Computed values

| compound | space group | functional | reflectance at 589 nm [%] | refractive index at 589 nm | extinction coefficient at 589 nm | refractive index at 193 nm | extinction coefficient at 193 nm |
|---|---|---|---|---|---|---|---|
| MoVW2Se8 | No. 3 | r2SCAN+rVV10 | 37.19 | 3.245 | 1.627 | 1.549 | 1.978 |